Q: What does r²SCAN+rVV10 with HSE06 band edges give for P6/mmm TaB2(10-11) on I-43m Ca4Al6O13(100), fit 2 (remark: this method failed a lab check: a barrier's change between two metals on one substrate)?
A: The electron Schottky barrier is 2.74 eV and the hole Schottky barrier is 2.86 eV.

Task: estimate the r2SCAN result for orthorhombic CaTiO₃.
Answer: total magnetic moment per atom 0.0 μ_B/atom

Task: estimate the r²SCAN+rVV10 with HSE06 band edges result for R-3c Ga2O3(0001) on F-43m ZnTe(111)B.
Answer: barrier height for holes going from Ga₂O₃ to ZnTe -2.25 eV and barrier height for electrons going from ZnTe to Ga₂O₃ 0.355 eV

Task: estimate the r²SCAN+rVV10 result for P6₃/mmc AuSn(101̄0) on a P6/mmm SrPd₅(101̄0) substrate.
Answer: interfacial work of separation 3.27 J/m², minimum interfacial distance 2.52 Å and work function of AuSn minus that of SrPd₅ -0.983 eV

Q: What does r²SCAN+rVV10 give for Cmcm AgCuS(010) on a Fd3̄m C(100) substrate?
A: The minimum interfacial distance is 1.80 Å and the interfacial dipole energy is 0.0231 eV.

Task: estimate the r²SCAN+rVV10 result for F4̄3m GaSb(110) on a Pn3̄m Cu₂O(110) substrate.
Answer: minimum interfacial distance 1.98 Å

Task: estimate the r²SCAN with HSE06 band edges result for TiSi2 on InAs(001) (remark: this method failed a lab check: a barrier's change between two contacts on one III–V crystal; this method failed a lab check: a barrier's change between two nitrides or other such compounds on Si or Ge).
Answer: electron Schottky barrier -0.467 eV and hole Schottky barrier 0.717 eV

Task: estimate the r²SCAN+rVV10 result for Fm3̄m YH₂(111) on a F4̄3m CdTe(111)B substrate, lattice match 2 (remark: this method failed a lab check: work of separation).
Answer: interfacial work of separation 1.12 J/m²